DFT results

* SrMnCuAs2 [I-4m2, tetragonal]: r²SCAN ρ 5.74 g/cc, cohesion energy 3.69 eV per atom, DOS at EF 0.223 per eV per atom
* Cr4B6O15 [R3]: r2SCAN+U enthalpy of formation -2.52 eV per atom
* SrMnCoP2 [P4/nmm, tetragonal]: r²SCAN volume per atom 18.0 Å³/atom
* HeAlF3 [P-62m, hexagonal]: r2SCAN+rVV10 ρ 2.87 g/cc, decomposition energy (negative if stable) 43 meV/atom, cohesion energy 4.36 eV per atom
* BaAg2C3S2 [R-3m, rhombohedral]: r2SCAN+rVV10 ρ 5.17 g/cc, decomposition energy (negative if stable) 53 meV/atom, cohesion energy 5.34 eV per atom, DOS at EF 0.00 per eV per atom
* Li3CrO4(OH) [R3m, rhombohedral]: r2SCAN+rVV10 net spin moment 0.00 μB/atom
* TlIBr2 [R-3m, rhombohedral]: r2SCAN+rVV10 computed bandgap 1.72 eV
* K7Ni4S2F7 [Cmmm, orthorhombic]: r²SCAN volume per atom 18.4 Å³/atom
* Li2FeO3 [Cmc21]: r2SCAN+U enthalpy of formation -1.72 eV per atom
* Ru3Nb3Te8 [R3, rhombohedral]: r2SCAN+rVV10 ρ 7.33 g/cc, decomposition energy (negative if stable) 83 meV/atom, cohesion energy 4.70 eV per atom, DOS at EF 0.61 per eV per atom
* MgV5O6 [R-3m, rhombohedral]: r2SCAN+U ρ 5.24 g/cc, decomposition energy (negative if stable) 28 meV/atom
* KMnN2 [Pnma]: r²SCAN current spin polarization along the optimal direction 0.0 %, maximum altermagnetic spin splitting 0.00 eV, avg. altermagnetic splitting ΔE_avg 0.000 eV
* Mn6PdAu2 [I4/mmm, tetragonal]: r²SCAN ρ 9.98 g/cc, decomposition energy (negative if stable) 12 meV/atom, cohesion energy 3.71 eV per atom, DOS at EF 0.51 per eV per atom
* CsCaCl3 (caesium calcium chloride) [P6_3/mmc, hexagonal]: r2SCAN+rVV10 computed bandgap 5.85 eV
* K2TcOF4 [P4/mmm, tetragonal]: r²SCAN net spin moment 0.38 μB/atom
* ErCoO3 [Pnma]: HSE06 (remark: 4f levels left out) computed smallest valence-to-conduction band separation at the same k-point 3.26 eV
* CaBeSiO4 [Cc, monoclinic]: HSE06 computed bandgap 7.01 eV
* CoAlO3 [C2/m, monoclinic]: r2SCAN+U net spin moment 0.00 μB/atom
* GaGeTe (gallium germanium telluride) [R-3m, rhombohedral]: an optimally tuned hybrid (PBE-based) tuned short-range Fock exchange fraction α 25.6 %, spatial spread of the Wannier orbital on which the hybrid functional is tuned 2.44 Å²
* LiMgAgSn [F-43m, cubic]: r²SCAN volume per atom 18.7 Å³/atom
* Mg2TiB6 [P6/mmm]: GGA-PBE ρ 3.25 g/cc, decomposition energy (negative if stable) 35 meV/atom, cohesion energy 5.49 eV per atom, DOS at EF 0.23 per eV per atom
* LiMo3Se3 (lithium molybdenum selenide) [P-3, trigonal]: HSE06 computed smallest valence-to-conduction band separation at the same k-point 0.30 eV
* Hg2B6O11 [P1]: GGA-PBE net spin moment 0.00 μB/atom
* CuCdBr3 [Cc, monoclinic]: r2SCAN+rVV10 G 7 GPa, Young modulus 19 GPa